{"compound": "Ge2ON2 (110)/trigonal La2O3 (01-11)", "method": "r2SCAN+rVV10 with HSE06 band edges", "valence band step from La2O3 to Ge2ON2 [eV]": 0.08, "conduction band step from La2O3 to Ge2ON2 [eV]": -0.73}
{"compound": "F-43m ZnTe(110) on Fm-3m LiCl(100)", "method": "r2SCAN+rVV10 with HSE06 band edges", "valence band step from LiCl to ZnTe [eV]": 2.44, "conduction band step from LiCl to ZnTe [eV]": -3.42}
{"compound": "Fd-3m Ag2MoO4(110) on Pbam Ca2SnO4(101)", "method": "r2SCAN+rVV10 with HSE06 band edges", "valence band step from Ca2SnO4 to Ag2MoO4 [eV]": 0.01, "conduction band step from Ca2SnO4 to Ag2MoO4 [eV]": -0.97}
{"compound": "CuCl (100)/cubic ZnS (100), fit 2", "method": "r2SCAN+rVV10 with dielectric-dependent hybrid r2SCAN band edges", "remark": "this method missed its lab check", "valence band step from ZnS to CuCl [eV]": 0.77, "conduction band step from ZnS to CuCl [eV]": -0.15}
{"compound": "PbS (100)/rhombohedral BaTiO3 (11-20)", "method": "r2SCAN+rVV10 with HSE06 band edges", "valence band step from BaTiO3 to PbS [eV]": 2.91}
{"compound": "AgAlTe2 (110)/CdZnTe2 (112) [zincblende (110)], fit 2", "method": "r2SCAN+rVV10 with dielectric-dependent hybrid r2SCAN band edges", "remark": "not checked against measurements", "valence band step from CdZnTe2 to AgAlTe2 [eV]": -0.04, "conduction band step from CdZnTe2 to AgAlTe2 [eV]": 0.44}
{"compound": "AuI (001)/BaS (100)", "method": "r2SCAN+rVV10 with HSE06 band edges", "valence band step from BaS to AuI [eV]": 0.14, "conduction band step from BaS to AuI [eV]": -0.83}
{"compound": "F-43m CuCl(110) on F-43m BeSe(110)", "method": "hybrid DFT (HSE06)", "remark": "this method missed its lab check", "valence band step from BeSe to CuCl [eV]": -0.02, "conduction band step from BeSe to CuCl [eV]": -0.99}
{"compound": "F-43m GaSb(110) on F-43m SiC(110)", "method": "r2SCAN+rVV10 with HSE06 band edges", "valence band step from SiC to GaSb [eV]": 1.81, "conduction band step from SiC to GaSb [eV]": 0.21}
{"compound": "RbHoS2 (0001)/BaTe2 (112)", "method": "r2SCAN+rVV10 with HSE06 band edges", "remark": "4f levels left out", "valence band step from BaTe2 to RbHoS2 [eV]": 0.53, "conduction band step from BaTe2 to RbHoS2 [eV]": 2.61}
{"compound": "cubic CuI (100)/InAs (100), fit 3", "method": "r2SCAN+rVV10", "remark": "not checked against measurements", "valence band step from InAs to CuI [eV]": 0.83, "conduction band step from InAs to CuI [eV]": 2.33}
{"compound": "ZnGeP2 (110)/AlP (110)", "method": "r2SCAN+rVV10", "remark": "not checked against measurements", "valence band step from AlP to ZnGeP2 [eV]": 0.69, "conduction band step from AlP to ZnGeP2 [eV]": 0.21}
{"compound": "CaWO4 (001)/InF3 (10-14)", "method": "r2SCAN+rVV10 with HSE06 band edges", "valence band step from InF3 to CaWO4 [eV]": 1.94, "conduction band step from InF3 to CaWO4 [eV]": 1.08}
{"compound": "SrMg2As2 (10-11)/Ge3N4 (10-10)", "method": "r2SCAN+rVV10 with HSE06 band edges", "valence band step from Ge3N4 to SrMg2As2 [eV]": 1.83, "conduction band step from Ge3N4 to SrMg2As2 [eV]": -0.14}
{"compound": "Fm-3m MgO(100) on Pnma Ca2Ge(100)", "method": "r2SCAN+rVV10 with HSE06 band edges", "valence band step from Ca2Ge to MgO [eV]": -4.41, "conduction band step from Ca2Ge to MgO [eV]": 1.59}
{"compound": "AlInAs2 (100) [zincblende (110)]/cubic CuI (110)", "method": "hybrid DFT (HSE06)", "remark": "not checked against measurements", "valence band step from CuI to AlInAs2 [eV]": 0.14, "conduction band step from CuI to AlInAs2 [eV]": -1.00}